r2SCAN+rVV10 with HSE06 band edges run on ordered SrSe0.2S0.8 in #12, S vacancy (VS), Wyckoff position 4i (0.4, 0, 0.1), at the chemical potential limit that most favours the defect (remark: further charges may be stable) finished: formation energy at the VBM for charge state +2 = -3.79 eV, formation energy at the VBM for charge state +1 = -2.31 eV, formation energy at the VBM for charge state 0 = 0.46 eV